First-principles data

Crystal	Symmetry	System	Method	Remark	Surface energy per unit area [J/m^2]
ZrSb12O20 (111) surface	I23	-	r²SCAN	-	0.30
sodium niobium oxide (NaNbO2)	P63/mmc	(0001) slab	r²SCAN	-	1.16
Sr-In compound Sr2In7	P-3m1	(10-10) slab	r²SCAN	-	0.50
TaB	Cmcm	(041) surface	GGA-PBEsol	-	3.86
Ti2S3	C2/m	(131) surface	r²SCAN	-	0.49
AgAlTeSe	I212121	(110) surface	r²SCAN	-	0.35
Fe-Co compound Fe5Co4	I4/mmm	(210) slab	r²SCAN	-	2.84
Mn-Fe compound MnFe7	Im-3m	(411) slab	r²SCAN	-	2.34
ordered AuI1.5Cl0.5 (10-1) surface	P-1	-	r2SCAN+rVV10	-	0.21
Ga2AlAsS3	Cm	(001) surface	r2SCAN+rVV10	-	0.72
Ca5Sb3O (100) surface	I4/mcm	-	r²SCAN	-	0.63
sodium aluminum hydride (NaAlH4)	I41/a	(101) slab	r²SCAN	-	0.24
La12Ni6Pb	Im-3	(321) surface, no spin	r²SCAN	-	0.86
GeSi2As3 (20-1) surface	C2/m	-	r2SCAN+rVV10	-	0.15
Hg3BeSe4	I-42m	(102) surface	r2SCAN+rVV10	-	0.37
copper ruthenium oxide (CuRuO4)	Cmmm	(100) slab	r²SCAN	-	0.73
HgZn2Te2Se (110) surface	Cmc21	-	r2SCAN+rVV10	-	0.33
CeHf7O16	P1	(101) surface	r²SCAN	may be polar	1.40
hafnium tantalum boride (HfTa2B6)	P6/mmm	(30-32) slab	r²SCAN	-	2.19
copper manganese iodide (Cu2MnI4)	I-42m	(100) slab	r²SCAN	-	0.13
Sc-Au compound Sc3Au5	P4/mmm	(111) slab	r²SCAN	-	1.27
Hf5Si3	P63/mcm	(11-22) surface	r²SCAN	-	2.03
calcium carbide (Ca2C3)	C2/m	(001) slab	r2SCAN+rVV10	-	1.01
strontium tin sulfide (Sr3SnS4)	Cmmm	(010) slab	r2SCAN+rVV10	-	0.50